First-principles data

DFT (PBEsol) run on BaSrPBr (R3m, rhombohedral) finished: effective mass of electrons = 0.46 m_e
HSE06 hybrid DFT run on perovskite LaInO3 finished: calculated Eg^dir = 4.304 eV
r²SCAN+SOC run on Sn6CuTe2 (P-62m) finished: calculated bandgap energy = 0.0 eV
DFT (PBEsol) run on Cu3BrI2 (Imm2) finished: crystal density = 5.863 g/cm^3, mean distance to the closest neighbouring atom = 2.488 Å, length of lattice vector a = 4.136 Å, b = 12.39 Å, lattice parameter c = 5.797 Å, average Cu-site bond length (4 nearest neighbors) = 2.525 Å
SevenNet-l3i5 (machine-learned potential) run on NbPt (P4/nmm, tetragonal) finished: frequency of the lowest Γ-point optical mode (negative values denote imaginary frequencies) = 69.36 1/cm
DFT (PBEsol) run on FeRu2 (P21/m) finished: atomic volume = 12 Å3/atom
LAK run on Nb2MoIr (P4/mmm, tetragonal) (remark: doubtful: it includes the strain energy of another functional's geometry) finished: ΔHf = -0.3 eV atom⁻¹
r2SCAN meta-GGA run on FeZn2Al6 (P-62m, hexagonal), under biaxial strain of +0.5% in the (0001) plane finished: lattice strain Δd/d0 of the (0001) planes = -0.342 %